First-principles data

formula & symmetry & functional & mean nearest-neighbour (NN) distance of selenium for a coordination number of 20 [Å] \\
\hline
Ca$_4$TeSeF$_4$ & Cmmm & DFT (r2SCAN) & 3.543 \\
Ra$_4$TeSeF$_4$ & Cmmm & hybrid DFT (HSE06) & 4.053 \\